compound & space group & system & functional & remark & result & experiment \\
\hline
rhombohedral GaAl$_5$AsP$_5$ & R3, No. 146 & - & PET-MAD-S 1.6+D3(BJ) (machine-learned potential) & - & bulk modulus B$_0$ 81 GPa & - \\
tetragonal SnMgNa$_2$Se$_4$ & I$\bar{4}$, No. 82 & (100) surface, film thickness 17.2 Å & PBEsol & - & surface energy σ 0.32 J m⁻² & - \\
monoclinic ordered Ta$_{0.5}$Nb$_{0.5}$As$_{0.5}$P$_{0.5}$ & Pc, No. 7 & Zr dopant on a Ta site (site 1 of 2), sublattice concentration 1/8 & r²SCAN & - & unit cell dimension a 4.811 Å; b-axis length 9.618 Å; lattice parameter c 6.296 Å; mean distance between the dopant and its 6 nearest neighbours 2.631 Å; per-atom volume change ΔV/V$_0$ 1.043 % & - \\
orthorhombic SnNi$_3$Se$_4$ & Amm2, No. 38 & - & HSE06 & - & density of states within about 0.4 eV of the Fermi energy 0.635 states/eV per atom & - \\
orthorhombic Al$_2$O$_3$ & Pbcn, No. 60 & P dopant on an O site (site 1 of 2), sublattice concentration 1/24 & PBEsol & - & net spin magnetisation per cell 1 μ_B; largest local spin magnetic moment μ$_{spin}$ 0.342 μ_B & - \\
tetragonal AlZnPd$_{14}$ & P4/mmm, No. 123 & Pt dopant on a Pd site (site 1 of 5), sublattice concentration 1/28 & r²SCAN & - & density of states within about 0.4 eV of the Fermi energy 1.072 states/eV per atom & - \\
monoclinic Hf$_3$BSe$_3$ & P2$_1$/m, No. 11 & neutral B-site vacancy, supercell size: 28 atoms & PBEsol & - & density of states within about 0.4 eV of the Fermi energy 0.296 states/eV per atom & - \\
cubic Cu$_7$SrO$_{12}$ & Im$\bar{3}$, No. 204 & neutral Cu-site vacancy (4-fold site), supercell size: 40 atoms & HSEsol & - & density of states within about 0.4 eV of the Fermi energy 0.254 states/eV per atom & - \\
rhombohedral Al$_3$Ga$_2$In$_2$N$_7$ & R3m, No. 160 & B dopant on a Ga site (site 1 of 2), sublattice concentration 1/6 & r2SCAN0+SOC & - & calculated largest eigenvalue gap in the neighborhood of the Fermi level 2.912 eV; calculated energy gap between occupied and unoccupied states 2.912 eV & - \\
scheelite-type MoCaO$_4$ & - & - & PET-OMat-S (machine-learned potential) & - & bulk modulus B$_0$ 73 GPa & bulk modulus = 80.5 GPa (single crystal, 298 K, Reuss value from single-crystal elastic constants) \\
monoclinic Cu$_7$Ni$_3$ & C2/m, No. 12 & (110) surface, film thickness 10.2 Å & HSE06 & - & density of states within about 0.2 eV of the Fermi energy 0.299 states/eV per atom & - \\
HfZr2TaN4 & P3m1 & neutral Zr vacancy (site 2 of 2), 32-atom cell & PBEsol & - & density of states within about 0.4 eV of the Fermi energy 0.319 states/eV per atom & - \\
hexagonal MoTaSi & P$\bar{6}$2m, No. 189 & Sb dopant on a Si site (6-fold site), sublattice concentration 1/9 & r²SCAN & - & unit cell dimension a 6.952 Å; lattice parameter c 3.363 Å; mean distance between the dopant and its 6 nearest neighbours 2.570 Å; per-atom volume change ΔV/V$_0$ 2.665 % & - \\
monoclinic Fe$_2$V$_6$Zr & C2/m, No. 12 & - & PBEsol & - & bulk modulus B$_0$ 199 GPa & - \\
triclinic CdZnAs$_2$O$_7$ & P1, No. 1 & - & PBEsol & - & cell volume per atom 12.7 A^3/atom & - \\
monoclinic V$_5$Se$_8$ & C2/m, No. 12 & neutral Se-on-vanadium antisite (site 2 of 3), supercell size: 26 atoms & PBEsol & doubtful & avg. 1NN radial relaxation around the defect (+ outward, − inward) 0.173 Å; largest atomic shift in the host crystal 0.409 Å & - \\